DFT results

Q: What does MACE-MPA-0 (machine-learned potential) give for ordered Zn$_{0.5}$Cd$_{0.5}$SnO$_{3}$ [R32] (remark: doubtful: the cell and its end members may not have kept one structure)?
A: The enthalpy of mixing ΔH$_{mix}$ from the R-3c end members CdSnO$_{3}$ and ZnSnO$_{3}$ is 17.35 meV per atom.